{"formula": "Si(100)-(2×1) slab fully H-capped at the dimers, one H per dimer atom", "case": "etch step (*Si)2(*SiH)SiH + NH3(g) → (*Si)2SiH(NH2) + *SiH2 (NH3 breaking the Si-Si dimer bond), cell area 1.18 nm²", "xc": "transition-state theory on rev-vdW-DF2//r2SCAN+rVV10", "remark": "r2SCAN+rVV10 missed its lab check on barriers", "log10 r (r in s⁻¹ per free site) from the gas phase at 1 Torr, 25 °C": -10.5, "log10 r (r in s⁻¹ per free site) from the gas phase at 1 Torr, 250 °C": -4.7, "log10 r (r in s⁻¹ per free site) from the gas phase at 1 Torr, 600 °C": -1.5, "log10 of the first-order rate constant in s⁻¹ for reaction of the adsorbed reactant at 25 °C": -3.7, "log10 of the first-order rate constant in s⁻¹ for reaction of the adsorbed reactant at 250 °C": 3.0}
{"formula": "hydroxylated α-cristobalite SiO2(101) with 4.9 single silanols per nm²", "case": "etch step (*NH)3SiF + H2O(g) → (*NH)2SiF(OH) + *NH2 (H2O breaking the Si-N back bond; NH in place of three of the site's O neighbours), cell area 1.63 nm²", "xc": "transition-state theory on HSE06-D3(BJ)//r2SCAN+rVV10", "remark": "r2SCAN+rVV10 missed its lab check on barriers", "log10 r (r in s⁻¹ per free site) from the gas phase at 1 Torr, 25 °C": -12.9, "log10 r (r in s⁻¹ per free site) from the gas phase at 1 Torr, 250 °C": -6.7, "log10 r (r in s⁻¹ per free site) from the gas phase at 1 Torr, 600 °C": -3.3, "log10 of the first-order rate constant in s⁻¹ for reaction of the adsorbed reactant at 25 °C": -12.9, "log10 of the first-order rate constant in s⁻¹ for reaction of the adsorbed reactant at 250 °C": -2.2, "log10 of the first-order rate constant in s⁻¹ for reaction of the adsorbed reactant at 600 °C": 3.4}
{"formula": "Cl-passivated Si(001)-(2×1)", "case": "reaction PH3(g) + Cl* → PH2* + HCl(g) (exchange with a surface group; the two bonds swap partners) at a surface Ge atom next to Si, surface supercell of 2.36 nm²", "xc": "transition-state theory on ωB97M-V//r2SCAN+rVV10 with a CCSD(T) cluster correction", "remark": "not checked against measurements", "log10 r (r in s⁻¹ per free site), from the gas phase at 1 Torr and 400 °C": -2.9, "log10 r (r in s⁻¹ per free site), from the gas phase at 1 Torr and 600 °C": -1.7, "log10 r (r in s⁻¹ per free site), from the gas phase at 1 Torr and 800 °C": -0.9, "log10 r (r in s⁻¹ per free site), from the gas phase at 1 Torr and 1000 °C": -0.3}